Task: estimate the r²SCAN+U result for Cs2CuNi3F12 [R-3m].
Answer: F 2p PDOS per atom integrated over occupied states 5.7 and normalized first moment of the occupied F 2p projected density of states about E_F -3.18 eV

Task: estimate the r²SCAN result for Ca4Pd3Zn [#140].
Answer: Pd 4d PDOS per atom integrated over occupied states 9.7, normalized first moment of the occupied Pd 4d projected density of states about E_F -3.01 eV, Zn 3d PDOS per atom integrated over occupied states 10 and normalized first moment of the occupied Zn 3d projected density of states about E_F -7.17 eV

Task: estimate the r²SCAN result for NaLu(SeO4)2 [C2/m].
Answer: Lu 5d PDOS per atom integrated over occupied states 1.1, centroid of the occupied Lu 5d PDOS (E_VBM = 0) -3.42 eV, Lu 4f PDOS per atom integrated over occupied states 14, centroid of the occupied Lu 4f PDOS (E_VBM = 0) -1.81 eV, Se 4p PDOS per atom integrated over occupied states 1.4 and centroid of the occupied Se 4p PDOS (E_VBM = 0) -5.42 eV

Task: estimate the r²SCAN+U result for Ba2CuF14Mn2Zn [#15].
Answer: Mn 3d PDOS per atom integrated over occupied states 4.8, centroid of the occupied Mn 3d PDOS (E_VBM = 0) -3.71 eV, F 2p PDOS per atom integrated over occupied states 5.7 and centroid of the occupied F 2p PDOS (E_VBM = 0) -3.69 eV

Q: What does r²SCAN give for Ga4Sn2Sr3 [#12]?
A: The Ga 4s PDOS per atom integrated over occupied states is 1.2, the normalized first moment of the occupied Ga 4s projected density of states about E_F is -6.85 eV, the Ga 4p PDOS per atom integrated over occupied states is 2.6, the normalized first moment of the occupied Ga 4p projected density of states about E_F is -2.65 eV, the Sn 5s PDOS per atom integrated over occupied states is 1.3 and the normalized first moment of the occupied Sn 5s projected density of states about E_F is -7.88 eV.

Q: What does r²SCAN+rVV10 give for C8H20Br2N2 [#14]?
A: The Br 4p PDOS per atom integrated over occupied states is 5.7 and the centroid of the occupied Br 4p PDOS (E_VBM = 0) is -0.35 eV.

Q: What does r²SCAN+rVV10 give for C18H13Br2Cl [#5]?
A: The C 2p PDOS per atom integrated over occupied states is 3.1, the H 1s PDOS per atom integrated over occupied states is 0.7, the centroid of the occupied H 1s PDOS (E_VBM = 0) is -5.72 eV, the Br 4p PDOS per atom integrated over occupied states is 5.2, the centroid of the occupied Br 4p PDOS (E_VBM = 0) is -2.08 eV and the Cl 3p PDOS per atom integrated over occupied states is 5.1.

Task: estimate the r²SCAN result for LaMgPt2Ga2 [P-3m1].
Answer: La 5d PDOS per atom integrated over occupied states 2.0, normalized first moment of the occupied La 5d projected density of states about E_F -2.62 eV, La 4f PDOS per atom integrated over occupied states 0.2, normalized first moment of the occupied La 4f projected density of states about E_F -1.88 eV, Pt 5d PDOS per atom integrated over occupied states 9.0 and normalized first moment of the occupied Pt 5d projected density of states about E_F -3.58 eV